hybrid DFT (HSE06) run on AlSc2Si2 (Immm, No. 71) finished: energy of formation = -0.8 eV/atom